Within r2SCAN ΔSCF, oxygen incorporated on the antimony sublattice in GaSb (charge +1, atom: Sb with 4 Ga at 2.60 to 2.68 Å, 5.0 Å from the defect) (remark: such values missed their lab check, which had only other elements; one k-point can split like atoms by about 0.3 eV) is found to have a ΔBE(Sb 3d) vs. defect-free bulk of 0.27 eV, an initial-state contribution to the Sb 3d core-level shift relative to the perfect crystal of 0.27 eV and a ΔEB(Sb 3d) due to final-state effects (vs. the pristine host) of 0.00 eV.